Computed values

Q: What does RPBE on rescaled r2SCAN geometries give for Br trapped at a vacancy of Ti in TiAl [P4/mmm] (Br next to 4 Ti and 8 Al, including the vacancy's formation, Br taken from HBr with release of H2, removed Ti referred to the pure element) (remark: not checked against measurements; run without spin, though r2SCAN would give the crystal moments)?
A: The solution energy without ZPE correction is 2.86 eV and the solution energy E$_{sol}$ with r²SCAN ZPE is 2.86 eV.

Task: estimate the RPBE on r2SCAN geometries result for substitutional nickel on the platinum site in cubic PtAl$_2$ [#225] (remark: not checked against measurements).
Answer: heat of solution of nickel (references: bulk Ni and bulk Pt) 1.41 eV